First-principles data

With BEEF-vdW, we obtain for a neutral Ga vacancy (3-fold site) in Sr6Ga5N (R-3c) (24-atom cell) an average DOS within approximately ±0.4 eV of the Fermi level of 0.464 states/eV per atom.